First-principles data

Crystal	Symmetry	Method	Workfunction [eV]
InSnS₂ (011̄2) surface	R3̄m	r2SCAN+rVV10	4.89
AgIr₃O₈ (201) surface	Cmmm	DFT-r2SCAN	6.18